DFT results

Crystal & Symmetry & Case & Theory & Remark & Result \\
\hline
hexagonal Hf$_3$PdNi$_2$Al$_3$ & P$\bar{6}$2m, No. 189 & cobalt incorporated on the nickel sublattice, 25% Co & r2SCAN+SOC & - & density of states within about 0.4 eV of the Fermi level 0.404 states/eV per atom \\
tetragonal YBiO$_2$I$_2$ & P4mm, No. 99 & nanosheet, 1 layer & HSE06+D3 & - & mean distance to the nearest neighbour 2.630 Å; height between the outermost atoms 6.086 Å; lattice constant a 3.938 Å \\
tetragonal TiTaW$_6$ & P4/mmm, No. 123 & - & r2SCAN & - & lattice constant a 4.492 Å; lattice constant c 6.355 Å \\
tetragonal Ag$_6$SiSO$_8$ & I4$_1$/amd, No. 141 & tantalum incorporated on the silver sublattice (5-fold site), 1 in 12 & AM05 & doubtful: it includes the strain energy of another functional's geometry & substitution energy -2.3 eV \\
tetragonal SrClBr & P4/nmm, No. 129 & neutral antisite bromine on the chlorine sublattice, 24-atom cell & r2SCAN & - & mean outward shift of the defect site's first shell of neighbours 0.054 Å; largest shift of a host atom 0.054 Å \\
tetragonal Sc$_{12}$TiAl$_3$ & P4/mmm, No. 123 & neutral aluminum vacancy (site 1 of 2), 32-atom cell, from the pure elements & r2SCAN & - & formation energy 3.7 eV \\
monoclinic ordered Cs$_{0.5}$K$_{0.5}$ZnSb$_{0.75}$P$_{0.25}$ & Cm, No. 8 & - & AM05 & doubtful: it includes the strain energy of another functional's geometry & energy of mixing from CsKZn2Sb2 and CsKZn2P2 in the P-3m1 structure 25.09 meV/atom \\
monoclinic HfTa$_2$Se$_6$ & C2/m, No. 12 & nanosheet, 1 layer & optB88-vdW & - & density of states within about 0.2 eV of the Fermi level 0.528 states/eV per atom \\
NbCoNiAl & F-43m & (110) surface, 6.3 Å film & HSE06 & - & density of states within about 0.2 eV of the Fermi level 0.355 states/eV per atom; spin polarisation near the Fermi level 59.47 %; largest spin moment on one atom 1.793 μB \\
(100) tetragonal VSiSb surface & P4/nmm, No. 129 & 5.3 Å film & HSE12s & - & spin polarisation near the Fermi level -9.80 %; largest spin moment on one atom 2.307 μB \\
tetragonal Ca$_2$RhNi$_3$Sb$_4$ & P$\bar{4}$m2, No. 115 & neutral antisite antimony on the calcium sublattice, 30-atom cell & r2SCAN & - & mean outward shift of the defect site's first shell of neighbours -0.015 Å; largest shift of a host atom 0.181 Å \\
MgCdZnO3 & P2/m & neutral Zn vacancy (site 1 of 2), 24-atom cell, from the pure elements & r2SCAN & - & formation energy 4.2 eV \\
orthorhombic TaNb$_2$WSe$_8$ & Pmm2, No. 25 & - & vdW-DF-cx & - & density of states within about 0.4 eV of the Fermi level 0.596 states/eV per atom \\
monoclinic SiS$_2$ (silicon(IV) sulfide) & P2$_1$/c, No. 14 & indium incorporated on the silicon sublattice, 1 in 12 & LDA & doubtful: it includes the strain energy of another functional's geometry & substitution energy 2.0 eV \\
(10$\bar{1}$0) rhombohedral Sr$_2$AsCl surface & R$\bar{3}$m, No. 166 & 7.7 Å film & r2SCAN+D3(BJ)+SOC & doubtful: it includes the strain energy of another functional's geometry & surface energy 0.9 J/m2 \\
AlTaC2 & P3m1 & Si substituting for Al, 1 in 9 & PBEsol & - & substitution energy 0.2 eV \\